Computed values

With PBE, we obtain for Cs₄WSeO₆ [No. 143] (remark: doubtful) an electron effective mass of 7.73 m_e.
With PET-OMat-S (machine-learned potential), we obtain for Ti3Nb3SnSb [R3] a formation energy of -0.30 eV/atom.